Simulation summary

HSE06+D3 run on AgPCO (P21/m, #11) finished: computed band gap = 2.96 eV
RPA@PBEsol run on MnAl2 (P4/mmm, #123) (remark: doubtful: it includes the strain energy of another functional's geometry) finished: formation energy from the elements = -0.21 eV/atom
B3PW91 run on CsTlSnF6 (P312, #149) finished: computed band gap = 6.61 eV
TASK run on Hf2N2Te (Immm, #71) (remark: doubtful) finished: conduction-band effective mass = 0.40 mₑ
optB88-vdW run on InGaBr6 (C2) finished: lowest q = 0 optical phonon frequency ν_opt (minus sign if imaginary) = 57.12 cm⁻¹
HSE06 run on RbSnInBr6 (P312, #149) finished: Voigt–Reuss–Hill shear modulus = 3.39 GPa, Hill-averaged Young's modulus = 9.20 GPa, elastic modulus C11 = 21.13 GPa, elastic modulus C12 = 15.38 GPa, elastic modulus C13 = 7.42 GPa, elastic modulus C33 = 9.58 GPa
r²SCAN run on Mg2CdHg4S7 (R3m, #160) finished: hole effective mass mh* harmonically averaged over directions = 0.265 mₑ
rVV10 run on Y2In2Se5S (Cm) finished: volume per atom = 28.9 Å³ per atom